Computed values

At the at 0 K, r²SCAN level, BeW2O7 (space group Pnn2, #34) shows a max. clamped EO coefficient rij of 16.09 pm/V, a clamped n³r along the optimal direction of 142.7 pm/V and a maximum ratio of clamped n³r to the dielectric constant in the field direction of 12.69 pm/V.

According to at 0 K, r²SCAN, CdVO2(PO4) (space group P1, #1) has a max. clamped EO coefficient rij of 8.90 pm/V, a clamped n³r along the optimal direction of 63.5 pm/V and a maximum ratio of clamped n³r to the dielectric constant in the field direction of 7.13 pm/V.

At the at 0 K, r²SCAN level, BaVO2(PO4) (space group C2, #5) shows a max. clamped EO coefficient rij of 9.55 pm/V, a clamped n³r along the optimal direction of 53.6 pm/V and a maximum ratio of clamped n³r to the dielectric constant in the field direction of 5.45 pm/V.

At the at 0 K, r²SCAN+rVV10 level, LiVO3 (space group R3c, #161) shows a max. clamped EO coefficient rij of 19.52 pm/V, a clamped n³r along the optimal direction of 237.8 pm/V and a maximum ratio of clamped n³r to the dielectric constant in the field direction of 15.86 pm/V.

At the at 0 K, r²SCAN+rVV10 level, orthorhombic K3SbS4 shows a max. clamped EO coefficient rij of 4.17 pm/V, a highest clamped EO figure of merit n³r of 30.1 pm/V and a constant-strain n³r normalised by the permittivity along the field for the most favourable direction of 4.23 pm/V.

At the at 0 K, the Pockels tensor level, K2SiO3 (space group Cmcm) shows a max. clamped EO coefficient rij of 0.00 pm/V, a maximum ratio of clamped n³r to the dielectric constant in the field direction of 0.00 pm/V and a clamped n³r along the optimal direction of 0.0 pm/V.

At the at 0 K, the Pockels tensor level, SrSnGeSe3S (space group P2_1/m, #11) shows a max. clamped EO coefficient rij of 0.00 pm/V, a maximum ratio of clamped n³r to the dielectric constant in the field direction of 0.00 pm/V and a clamped n³r along the optimal direction of 0.0 pm/V.

At the at 0 K, r²SCAN+rVV10 level, Ag2HgI4 (space group P-42m, #111) shows a max. clamped EO coefficient rij of 13.06 pm/V, a highest clamped EO figure of merit n³r of 155.0 pm/V and a constant-strain n³r normalised by the permittivity along the field for the most favourable direction of 17.33 pm/V.

According to at 0 K, r²SCAN+rVV10, Li4MoO5 (space group I4) has a max. clamped EO coefficient rij of 3.87 pm/V, a clamped n³r along the optimal direction of 30.1 pm/V and a maximum ratio of clamped n³r to the dielectric constant in the field direction of 2.32 pm/V.

At the at 0 K, PBEsol level, CaWN3 (space group P1, #1) shows a max. clamped EO coefficient rij of 42.11 pm/V, a highest clamped EO figure of merit n³r of 1504.8 pm/V and a maximum ratio of clamped n³r to the dielectric constant in the field direction of 53.26 pm/V.

At the at 0 K, r²SCAN level, hexagonal BiPO4 (space group P3121) shows a max. clamped EO coefficient rij of 7.13 pm/V, a maximum ratio of clamped n³r to the dielectric constant in the field direction of 1.99 pm/V and a clamped n³r along the optimal direction of 42.7 pm/V.

According to at 0 K, r²SCAN, NaTiO(AsO4) (space group Cc) has a max. clamped EO coefficient rij of 39.21 pm/V, a highest clamped EO figure of merit n³r of 358.0 pm/V and a constant-strain n³r normalised by the permittivity along the field for the most favourable direction of 16.79 pm/V.

According to at 0 K, r²SCAN, NaAuAs2I8 (space group C2, #5) has a max. clamped EO coefficient rij of 31.15 pm/V, a highest clamped EO figure of merit n³r of 331.5 pm/V and a constant-strain n³r normalised by the permittivity along the field for the most favourable direction of 41.48 pm/V.

According to at 0 K, r²SCAN+rVV10, Na3VS4 (space group P-42_1c, #114) has a max. clamped EO coefficient rij of 6.63 pm/V, a highest clamped EO figure of merit n³r of 82.2 pm/V and a constant-strain n³r normalised by the permittivity along the field for the most favourable direction of 7.99 pm/V.

At the at 0 K, r²SCAN+rVV10 level, Li3AgNb4O12 (space group R3, #146) shows a max. clamped EO coefficient rij of 54.36 pm/V, a clamped n³r along the optimal direction of 699.1 pm/V and a maximum ratio of clamped n³r to the dielectric constant in the field direction of 10.30 pm/V.

At the at 0 K, r²SCAN level, Sr(OCN)2 (space group Fdd2) shows a max. clamped EO coefficient rij of 1.52 pm/V, a highest clamped EO figure of merit n³r of 6.0 pm/V and a constant-strain n³r normalised by the permittivity along the field for the most favourable direction of 1.09 pm/V.